Computed values

At the r2SCAN level, AgTiO3 in P-1 shows an effective mass mn* for electrons 3° away from the a axis of 0.94 m_0 and an electron effective mass at 8° from [011] of 8.4 m_0.
According to r2SCAN, Na₂Pd₃S₄ in Fddd, orthorhombic has an electron effective mass along b of 0.70 m_0, an electron effective mass along c of 0.74 m_0 and an electron effective mass along a of 2.5 m_0.
At the r2SCAN level, LaHoS₃ in P2₁/m, monoclinic shows an electron effective mass along b of 0.39 m_0, an electron m* at 8° relative to the c axis of 0.57 m_0 and an electron effective mass at 8° from the normal to the bc plane of 0.61 m_0.
At the r2SCAN level, YAgTe₂O₈ in I-4, tetragonal shows a me* (∥ ab) of 0.39 m_0 and an electron effective mass along c of 0.41 m_0.